Simulation summary

Si<sub>2</sub>CN<sub>4</sub> in #41, (001) in-plane biaxial strain of +2%; PET-OMAD-S (machine-learned potential); volume 13.8 Å³ per atom
Al<sub>8</sub>Cu<sub>4</sub>Gd in #139; PBE+U; volume 15.5 Å³ per atom
ordered Ba<sub>0.5</sub>Sr<sub>0.5</sub>ZrO<sub>3</sub> in #65; rigid-ion Morse (force field); volume 14.6 Å³ per atom
Sn<sub>3</sub>MgS<sub>4</sub> in #166; MACE-MPA-0 (machine-learned potential); volume 23.4 Å³ per atom